DFT results

lutetium beryllium germanide LuBeGe (space group P$\bar{6}$m2) by r2SCAN+rVV10 => ρ$_{calc}$ 8.53 g/cm3, ΔE vs. competing phases -76 meV per atom, E$_{coh}$ 4.89 eV per atom, DOS at the Fermi level 0.32 per eV per atom